Simulation summary

Crystal & Space group & Functional & Density of states within about 0.2 eV of the Fermi level [states/eV per atom] & Mean Fermi velocity [10⁵ m/s] \\
\hline
TiIn & No. 123 & MS2 & 0.724 & 3.920 \\